Computed values

Task: estimate the vdW-DF-cx result for ZrTe2S in P21/m.
Answer: DOS within ~0.2 eV of EF 0.200 states/eV per atom

Q: What does r2SCAN+D3(BJ)+SOC give for NbReSSe3 in P3m1?
A: The DOS within ~0.2 eV of EF is 0.587 states/eV per atom, the max. atomic spin moment ms is 0.568 Bohr magnetons and the largest single-atom μ_orb (magnitude) is 0.143 Bohr magnetons.

Q: What does DFT (PBEsol) give for Al3 Ru2 in #139 (uniaxial strain ε = +1% along [100])?
A: The DOS within ~0.2 eV of EF is 0.276 states/eV per atom, the strain energy is 1.080 meV atom⁻¹ and the σ_uniaxial (tensile > 0) is 2.614 GPa.

Q: What does DFT-LDA give for Ca1 Ge2 Si2 in #194 (remark: doubtful)?
A: The DOS within ~0.2 eV of EF is 0.290 states/eV per atom.

Q: What does optPBE-vdW give for Ge1 V1 Zn1 in #129?
A: The DOS within ~0.2 eV of EF is 0.575 states/eV per atom.

Q: What does r2SCAN+D3(BJ) give for Mg2 Ti3 in #166 (-2.4% biaxial strain parallel to (0001), zero out-of-plane strain)?
A: The DOS within ~0.2 eV of EF is 0.951 states/eV per atom, the DOS spin polarization near EF is -5.19 %, the max. atomic spin moment ms is 0.974 Bohr magnetons, the strain energy is 13.51 meV atom⁻¹ and the half-trace of the in-plane stress tensor (compression negative) is -5.236 GPa.

Task: estimate the BEEF-vdW result for Co1 Hf2 Ir1 Si4 Zr2 in #21.
Answer: DOS within ~0.2 eV of EF 0.649 states/eV per atom, DOS spin polarization near EF -4.68 % and max. atomic spin moment ms 1.011 Bohr magnetons

Q: What does HSE12 give for Mn1 P1 Pd5 in #123 (constrained to the MnNi5P lattice)?
A: The DOS within ~0.2 eV of EF is 0.158 states/eV per atom, the DOS spin polarization near EF is 40.10 % and the max. atomic spin moment ms is 4.266 Bohr magnetons.

Task: estimate the SCAN+rVV10 result for In1 K5 O2 S1 in #123.
Answer: DOS within ~0.2 eV of EF 0.261 states/eV per atom

Q: What does vdW-DF-cx give for Ba1 Ca1 Fe1 S6 Sr1 in #216?
A: The DOS within ~0.2 eV of EF is 0.774 states/eV per atom, the DOS spin polarization near EF is -43.98 % and the max. atomic spin moment ms is 1.966 Bohr magnetons.

Q: What does DFT-LDA give for Cu2 Hg1 O3 in #166?
A: The DOS within ~0.2 eV of EF is 0.670 states/eV per atom.

Q: What does DFT (PBEsol) give for C1 Cd1 Sc1 Y2 in #123?
A: The DOS within ~0.2 eV of EF is 0.823 states/eV per atom, the Voigt–Reuss–Hill shear modulus is 58.71 GPa, the Hill Young's modulus EH is 143.0 GPa, the single-crystal elastic constant C11 is 171.1 GPa, the single-crystal elastic constant C12 is 30.17 GPa and the single-crystal elastic constant C13 is 43.64 GPa.

Q: What does DFT (PBEsol) give for Ag3 La1 Pd2 in #191?
A: The DOS within ~0.2 eV of EF is 0.287 states/eV per atom, the Voigt–Reuss–Hill shear modulus is 44.67 GPa, the Hill Young's modulus EH is 118.7 GPa, the single-crystal elastic constant C11 is 175.0 GPa, the single-crystal elastic constant C12 is 93.65 GPa and the single-crystal elastic constant C13 is 74.29 GPa.

Task: estimate the vdW-DF-cx result for Fe2 Mg1 P1 Si1 in #107 (constrained to the CdFe2SiP lattice).
Answer: DOS within ~0.2 eV of EF 0.722 states/eV per atom

Q: What does rSCAN give for B1 Pt2 in #225?
A: The DOS within ~0.2 eV of EF is 0.236 states/eV per atom and the ⟨vF⟩ is 11.71 10⁵ m/s.

Task: estimate the r2SCAN+SOC result for B1 Ga3 In1 Sb5 in #160.
Answer: DOS within ~0.2 eV of EF 0.042 states/eV per atom

Q: What does r2SCAN meta-GGA give for Mg4LaZn in P4/mmm (remark: doubtful)?
A: The DOS within ~0.2 eV of EF is 0.418 states/eV per atom.

Task: estimate the HSE06 hybrid DFT result for Au3 Sb2 Sn1 in #139.
Answer: DOS within ~0.2 eV of EF 0.335 states/eV per atom

Task: estimate the r2SCAN meta-GGA result for Hf1 Si1 Zr1 in #129.
Answer: DOS within ~0.2 eV of EF 0.586 states/eV per atom

Task: estimate the PBEsol+SOC result for full-Heusler MnCo2Al (+2.4% biaxial strain parallel to (111)).
Answer: DOS within ~0.2 eV of EF 0.607 states/eV per atom, max. atomic spin moment ms 2.707 Bohr magnetons and largest single-atom μ_orb (magnitude) 0.016 Bohr magnetons

Q: What does HSE12 give for Hf2TiN2 in R-3m?
A: The DOS within ~0.2 eV of EF is 0.230 states/eV per atom.

Task: estimate the r2SCAN meta-GGA result for Ag2CuSbTe4 in I-42m.
Answer: DOS within ~0.2 eV of EF 0.353 states/eV per atom

Q: What does DFT (PBEsol) give for C1 Y1 in #63?
A: The DOS within ~0.2 eV of EF is 0.431 states/eV per atom, the ⟨vF⟩ is 4.794 10⁵ m/s, the intraband plasma frequency ωp (isotropic average) is 4.705 eV and the ⟨ρλ⟩ (orientational average) is 13.45 10⁻¹⁶ Ω m².

Q: What does DFT (PBEsol) give for ordered Ta0.5Nb1.5CAs in #156?
A: The DOS within ~0.2 eV of EF is 0.357 states/eV per atom, the Voigt–Reuss–Hill shear modulus is 132.3 GPa, the Hill Young's modulus EH is 332.0 GPa, the single-crystal elastic constant C11 is 360.1 GPa, the single-crystal elastic constant C12 is 119.1 GPa and the single-crystal elastic constant C13 is 179.3 GPa.